First-principles data

[r²SCAN] Sc3Ag2Sn4 [C2/m]: interband imaginary permittivity ε″ at 3 eV = 12, interband imaginary permittivity ε″ at 5 eV = 7.8
[r²SCAN] La5Ga3 [I4/mcm]: ΔH_f = -0.53 eV atom⁻¹
[r²SCAN] Pd6AuIn [P-6m2]: shear elastic modulus = 34.8 GPa, Young modulus = 97.7 GPa, Poisson ratio = 0.40, ρ = 12.5 g/cm^3, bulk modulus = 168 GPa, universal anisotropic index = 0.86
[r²SCAN] TaNb14Ge [P4/mmm]: Ta-5d N(E_F) per eV per Ta atom = 0.92, Nb-4d N(E_F) per eV per Nb atom = 1.09, Ge-4s N(E_F) per eV per Ge atom = 0.13, Ge-4p N(E_F) per eV per Ge atom = 0.34
[r²SCAN] Hg2V2O7 [Pnma]: ∂E_g/∂p = 6.9 meV/GPa, theoretical volume deformation potential of the band gap a_V = -0.71 eV, theoretical V(∂E_g^dir/∂V) = -1.47 eV, bulk modulus = 103 GPa
[r²SCAN+rVV10 shifted to the HSE06 gap] Rb2ScNpSe4 [P2/m]: zero-frequency electronic refractive index = 2.43, optical dielectric constant = 5.91, real part of the complex refractive index at 589 nm = 3.11, zero-frequency electronic birefringence Δn(0) = 0.351, birefringence at 589 nm = 1.210, direct absorption edge (α = 1 μm⁻¹) = 1.47 eV
[r²SCAN] Ca2MgTaO6 [P21/c]: shear elastic modulus = 63.2 GPa, Young modulus = 164 GPa, Poisson ratio = 0.30, ρ = 5.30 g/cm^3, bulk modulus = 137 GPa, universal anisotropic index = 0.10
[r²SCAN with spin–orbit coupling] Na3Sr2SbO6 [C2/m]: valence-band spin splitting = 0.00 meV, linear-in-k valence-band spin-splitting parameter = 0.00 eV Å, spin splitting of the conduction band = 0.00 meV, spin-splitting coefficient α for conduction electrons = 0.00 eV Å